Q: What does transition-state theory on r²SCAN+rVV10 give for tetrakis(dimethylamido)hafnium adsorbed on a full inhibitor layer of CF3COOH (bound by CF3COOH → C2O2F3* + ½ H2; 6.1 per nm²), less one molecule per cell, on clean Cu(111) (surface cell area 1.48 nm², p = 10 Pa) (remark: not checked against measurements; with estimated vibrations)?
A: The log10 of the equilibrium fractional coverage by the intact molecule, ignoring reactions (250 °C) is -7.8.

Q: What does transition-state theory on rev-vdW-DF2//r²SCAN+rVV10 give for MoCl5 adsorbed on a full inhibitor layer of butylphosphonic acid (bound by BuPO3H2 + OH* → PC4H10O3* + H2O; 4.5 per nm²), less one molecule per cell, on hydroxylated monoclinic ZrO2(-111), with 4.5 bridging OH per nm² (1.33 nm² cell, gas at 10 Pa) (remark: not checked against measurements; the reference layer relaxed to a lower form; with estimated vibrations)?
A: The log10 of the equilibrium fractional coverage by the intact molecule, ignoring reactions (400 °C) is -8.9.

Task: estimate the transition-state theory on HSE06-D3(BJ)//r²SCAN+rVV10 result for Mo(CO)6 adsorbed on a full inhibitor layer of 1,3-dimethylimidazol-2-ylidene (bound by IMe + H* → C5H9N2*; 0.7 per nm²) on amorphous SiO2 with 4.1 OH per nm² (1.45 nm² cell, gas at 10 Pa) (remark: not checked against measurements; one patch of a glass that a learned potential made; the slab has a lower form; with estimated vibrations).
Answer: log10 of the equilibrium fractional coverage by the intact molecule, ignoring reactions (250 °C) -7.0

Q: What does transition-state theory on HSE06-D3(BJ)//r²SCAN+rVV10 give for WF6 adsorbed on a full inhibitor layer of bis(dimethylamino)dimethylsilane (bound by SiMe2(NMe2)2 + H* → SiC4H12N* + C2H7N; 1.8 per nm²), less one molecule per cell, on a-Al2O3 slab with 7.2 surface OH per nm² (surface cell area 1.11 nm², p = 10 Pa) (remark: not checked against measurements; one patch of a glass that a learned potential made; the slab has a lower form; with estimated vibrations)?
A: The log10 of the equilibrium fractional coverage by the intact molecule, ignoring reactions (400 °C) is -6.2.